DFT results

We ran HSE06 hybrid DFT on PrMgIrSn (F4̄3m) (remark: 4f levels left out) and found that its calculated least direct gap is 1.10 eV.
When NaAlO2 (Pna21) is measured, the density is 2.74 g/cm³ (β). We ran r2SCANh on β-NaAlO₂ and found that its calculated least direct gap is 5.59 eV and its density is 2.79 g/cm³.
We ran HSE06 hybrid DFT on Rb2PdI6 (Fm-3m) and found that its calculated least direct gap is 0.41 eV.
We ran HSEsol on TlCaBr₃ (Pnma) and found that its calculated least direct gap is 4.72 eV, its calculated band gap with spin-orbit coupling is 4.35 eV, its density is 4.94 g/cm³ and its energy above competing phases is 10 meV/atom.
We ran r2SCAN meta-GGA on LiCrTe₂ (Fd3̄m) and found that its calculated least direct gap is 0.77 eV.
When Sr2Pt3O8 (R-3m) is calculated with HSE06 hybrid DFT, the calculated least direct gap is 2.61 eV.
We ran r2SCAN+rVV10 on VOF2 (Cc) and found that its calculated least direct gap is 1.57 eV.
We ran HSE06 hybrid DFT on BPO₄ (Pc) and found that its calculated least direct gap is 9.41 eV.